DFT results

Rb₂PdOSe (space group Imm2), [010]–[001] shear strain: +1.8%; RS-DDH; theoretical energy band gap 2.64 eV
Ag₂CrInO₄ (space group C2/m); DFT-PBEsol (remark: not the ground state); Ag-site bond length averaged over the 2 nearest neighbours 2.067 angstrom